With HSE06-D3(BJ)//r2SCAN+rVV10, we obtain for the etch step *Ta + *OH + HCl(g) + H2O(g) → *Ta-Cl + H2O(g) + H2O(g) (HCl turning OH into H2O, with H2O as the proton's relay) on amorphous Ta2O5 with a surface OH density of 4.7 nm⁻² (at a site with one Ta that starts bonded to O at 1.90, O at 1.90, O at 1.90, O at 2.04, O at 2.09 and O at 2.10 Å, 1.27 nm² cell) (remark: not checked against measurements; a better way to the gas may need less; one patch of a glass that a learned potential made; the surface is metastable, as it has a lower form) a desorption energy of both gaseous products of 1.80 eV.
Calculations on the etch step *Hf + *OH + HF(g) + NH3(g) → *Hf-F + H2O(g) + NH3(g) (HF turning OH into H2O, with NH3 as the proton's relay) on hydroxylated m-HfO2(001) [7.6 bridging OH nm⁻²] (1.06 nm² cell) with r2SCAN+rVV10 (remark: not checked against measurements; a better way to the gas may need less; the product is barely a minimum) yield a desorption energy of both gaseous products of 2.16 eV.